Computed values

Q: What does SOGGA give for the Y5PdCu4(110) surface (P4/mmm, No. 123) (9.7 Å film) (remark: doubtful: it includes the strain energy of another functional's geometry)?
A: The surface energy γ is 1.25 J/m^2.

Task: estimate the HISS result for the (100) surface of ScGa (Cmcm) (7.9 Å film) (remark: doubtful: it includes the strain energy of another functional's geometry).
Answer: surface energy γ 1.68 J/m^2

Task: estimate the LDA result for the SnSi8C(010) surface (Cm, No. 8) (7.4 Å film) (remark: doubtful: it includes the strain energy of another functional's geometry).
Answer: surface energy γ 1.33 J/m^2

Q: What does r2SCAN give for the InAl3Sb4(010) surface (Cm, No. 8) (8.9 Å film)?
A: The surface energy γ is 0.57 J/m^2.

Task: estimate the BEEF-vdW result for the (100) surface of Fe2Pt2Ni3 (C2/m) (8.1 Å film) (remark: doubtful: it includes the strain energy of another functional's geometry).
Answer: surface energy γ 2.17 J/m^2

Q: What does PBEsol give for the (110) surface of IrRh3 (Pmmm) (6.6 Å film)?
A: The surface energy γ is 2.50 J/m^2.

Q: What does EAM (force field) give for the TiMo3(110) surface (Fm-3m, No. 225) (8.8 Å film)?
A: The surface energy γ is 1.94 J/m^2.

Q: What does PET-MAD-S 1.6 (machine-learned potential) give for the Ga2Al(001) surface (P4/mmm, No. 123) (18.4 Å film)?
A: The surface energy γ is 0.71 J/m^2.